Simulation summary

MoW₂ZrS₈ (Cm, #8), neutral lithium at an interstitial site, supercell of 24 atoms; LDA (remark: doubtful: the cells may differ in a second way, such as a distortion that only some of them made, so their differences needn't come from the stated change); DOS near EF (about ±0.4 eV) 0.245 states/eV per atom
Ca5Bi3O12 (P-62m), neutral Ca vacancy (9-fold site), 40-atom cell; r2SCAN; DOS near EF (about ±0.4 eV) 0.004 states/eV per atom
MoWO₄ (C2/m, #12), substitutional indium impurity at the molybdenum site, 1/6 substitution; PBEsol; DOS near EF (about ±0.4 eV) 0.368 states/eV per atom
RhBa₂ (P3̄m1, #164), neutral hydrogen at an interstitial site, supercell of 36 atoms; HSEsol; DOS near EF (about ±0.4 eV) 0.527 states/eV per atom